First-principles data

According to DFT (r2SCAN), SnZn₅Sc₆ (space group #65) has a volume-specific absorption cross-section σ_abs/V of a small sphere in H₂O (400–700 nm) of 16 μm²/μm³ and a volume-specific absorption cross-section σ_abs/V of a small sphere in H₂O (700–1350 nm) of 4.1 μm²/μm³.